According to ωB97X-D3(BJ), gaseous WF2 (name: tungsten difluoride) (remark: a ground state's spin is unsure) has a vibrational wavenumber in the harmonic approximation (mode 1 out of 4, lowest first) of 76 1/cm, a vibrational wavenumber in the harmonic approximation (mode 2 out of 4, lowest first) of 80 1/cm, a vibrational wavenumber in the harmonic approximation (mode 3 out of 4, lowest first) of 724 1/cm and a vibrational wavenumber in the harmonic approximation (mode 4 out of 4, lowest first) of 735 1/cm.
At the r²SCAN+rVV10 level, a Pca2_1 Hf0.5Zr0.5O2 (001) slab in vacuum (6 cation layers) (polar along c, alternating Hf/Zr cation planes, 26 Å² surface cell with 2 HCl added per face, faces named after the polarization direction as cut) (remark: not checked against measurements; the film left that phase as it relaxed, and what it became depends on the search) shows a slab energy in excess of the bulk crystal and free HCl at 0 K, divided by the total area of both surfaces of -0.187 J m-2 and a total energy referenced to the bulk monoclinic (P21/c) crystal and isolated HCl molecules at T = 0 K of -12.0 meV per cation.
At the r2SCAN level, an O atom (bonded to 2 In and 2 Zn; 3.88 Å from the defect) at an O vacancy (charge 0; the missing O was bonded to 1 In and 3 Zn; nearest metals Zn at 1.7 Å, Zn at 1.9 Å, In at 2.2 Å, Zn at 2.4 Å and Zn at 3.1 Å) in amorphous In-Zn mixed oxide with a molar In-to-Zn ratio of 1:3 (remark: not checked against measurements; a learned potential made the glass; it may ionize in a larger cell; with the core hole its sign may differ) shows an initial-state ΔBE(O 1s) vs. the O mean in the defect-free film of 0.16 eV and an initial-state O 1s core-level shift (CLS) from the same atom's binding energy in the pristine structure of 0.03 eV.
At the DD-PBE0 level, a-InGaZnO (In:Ga:Zn = 3:1:2) with one O atom replaced by F (site mean) (remark: a learned potential made the glass; not checked against measurements; the sites that gave a value needn't be typical) shows a reaction energy ΔE for V_O (charge 0) + ½F2 → filled site (charge +1) with EF at the conduction band minimum (negative if favourable) of -4.07 eV and a reaction energy ΔE for V_O (charge +2) + ½F2 → filled site (charge +1) with EF at the conduction band minimum (negative if favourable) of -4.65 eV.
At the r²SCAN+rVV10 level, the etch step (*O)3Si(CH3) + HF(g) → (*O)3SiF + CH4(g) (HF replacing CH3) on α-cristobalite SiO2(101) with 4.9 Si-CH3 per nm² (1.63 nm² cell) shows a silicon-fluorine distance in the transition-state geometry, for the bond that forms of 1.95 angstrom, a carbon-hydrogen distance in the transition-state geometry, for the bond that forms of 1.30 angstrom, a r(F-H) at the TS, bond broken of 1.22 angstrom, a r(Si-C) at the TS, bond broken of 2.10 angstrom and a lower bound on the imaginary frequency of the transition state of 779 1/cm.
At the LAK on r²SCAN geometries level, an In atom (neighbours O at 2.06, 2.08, 2.17, 2.19 and 2.24 Å; nearest metal In at 3.09 Å; 2.48 Å from the defect) at interstitial H (charge 0; as H on metal; nearest metals In at 2.0 Å, In at 2.2 Å, Ga at 2.3 Å, In at 2.5 Å and In at 3.3 Å) in amorphous InGaZnO_x (In/Ga/Zn molar ratio 4/2/3) (remark: a learned potential made the glass; this form is never the stable one in HSE06) shows a s-projected atomic spin population (PAW sphere) of -0.002 electrons, a p-orbital spin population in the atom's PAW sphere of -0.003 electrons and a d component of the site-projected spin magnetisation (PAW sphere) of 0.000 electrons.
At the unimolecular rate theory on ωB97M-V//PBE0-D3(BJ) level, gaseous AlBr3 (10 Pa mixed with 100 Pa of N2) (remark: this method missed its lab check on main-group rates) shows a lg(k_upper / s⁻¹) at 100 °C, one-step unimolecular decomposition, sum over channels of -41.9, a lg(k_upper / s⁻¹) at 200 °C, one-step unimolecular decomposition, sum over channels of -30.3, a lg(k_upper / s⁻¹) at 300 °C, one-step unimolecular decomposition, sum over channels of -22.9 and a lg(k_upper / s⁻¹) at 400 °C, one-step unimolecular decomposition, sum over channels of -17.7.
According to RPBE//rev-vdW-DF2, the BH3 adsorbate on Rh(211) (remark: the same calculation in rev-vdW-DF2 missed its lab check) has an adsorption energy (negative values indicate binding) of -2.15 eV.
According to PBEsol + Landauer transport, the asymmetric 74° grain boundary (-2 -8 5)/(6 -2 9) in L10 TiAl (remark: the same calculation in r2SCAN missed its lab check on pure metals' clean boundaries; a lower structure may exist; a form of nearly equal energy has another resistance; without spin, though a magnetic state lies lower) has a resistance-area product of 1.32 fΩ m², a 1 − T̄ for electrons incident from the (-2 -8 5) grain (T̄ = mean transmission probability) of 54.2 %, a 1 − T̄ for electrons incident from the (6 -2 9) grain (T̄ = mean transmission probability) of 52.6 % and a Landauer–Büttiker conductance per unit area of 0.4052 ×10¹⁵ S/m².
At the r²SCAN+rVV10 level, a single Ru adatom on monolayer h-BN (remark: this method missed its lab check on metal adatoms) shows an atomic adsorption energy with respect to the isolated atom (negative means binding) of -0.889 eV.
At the CCSD(T) with measured sublimation enthalpies and rev-vdW-DF2's formation energy of the solid level, the reaction TaCl5(g) + 11 SiH2Cl2(g) → TaSi2(s) + 9 SiHCl3(g) + 13/2 H2(g) shows a ΔH_rxn(298 K) of -2.80 eV.
According to transition-state theory on optB88-vdW//r²SCAN+rVV10, methanesulfonic acid adsorbed on bare molybdenum(110) (1.12 nm² supercell) (remark: not checked against measurements; a lower, reacted state exists) has a molecular desorption activation energy from the local Arrhenius slope at 250 °C of 1.01 eV, a 150 °C rate constant for desorption as the intact molecule, as log10(k/s⁻¹) of 5.2, a 250 °C rate constant for desorption as the intact molecule, as log10(k/s⁻¹) of 7.5, a 350 °C rate constant for desorption as the intact molecule, as log10(k/s⁻¹) of 9.1 and a 450 °C rate constant for desorption as the intact molecule, as log10(k/s⁻¹) of 10.2.
According to r²SCAN+rVV10, H2S adsorbed on β-Si3N4(0001) with 6.0 OH and 6.0 NH per nm² (coverage 0.67 per nm², intact) (remark: not checked against measurements; the surface is metastable, as it has a lower form) has an E_ads (negative for stable adsorption) of -0.33 eV.
At the rev-vdW-DF2 level, surface-bound Al(CH3)2Br on aluminum-terminated Al3Ti(110) (remark: this method missed its lab check on binding energies; an adsorbate has partly split; some starts fell apart, so it may be short-lived) shows a Gibbs adsorption energy within the harmonic approximation at 200 °C and 10 Pa of 0.16 eV, a Gibbs adsorption energy within the harmonic approximation at 300 °C and 10 Pa of 0.43 eV and a Gibbs adsorption energy within the harmonic approximation at 400 °C and 10 Pa of 0.69 eV.
According to r²SCAN-D4//ωB97X-D3(BJ), the gas-phase dissociative ionization e⁻ + SnH2(thf) → SnH(thf) + H⁺ + 2 e⁻ (thf: tetrahydrofuran) (remark: not checked against measurements) has a thermodynamic threshold energy at 0 K of 16.30 eV.
According to r²SCAN-D4/SMD//B3LYP-D4, hydrolysis of the Si–N bond in the silicon nitride cluster model Si(NH2)F2-N(SiH3)2 by water in aqueous solution (+3 explicit H2O, pure H2O, associative) (remark: this method missed its lab check) has a free energy of adduct intermediate IM3 with respect to the isolated reactants at 25 °C of -14.0 kJ mol⁻¹, a relative Gibbs energy of TS4 (3 H transfers, 25 °C, separated reactants taken as zero) of 9.3 kJ mol⁻¹, a free energy of the adduct INT4 relative to the isolated reactants at 25 °C of -29.2 kJ mol⁻¹, a Gibbs energy change from the separated reactants to the fifth transition state (Si–N bond rupture) at 25 °C of -22.0 kJ mol⁻¹ and a G_rel of the product complex (25 °C, reference: infinitely separated reactants) of -66.2 kJ mol⁻¹.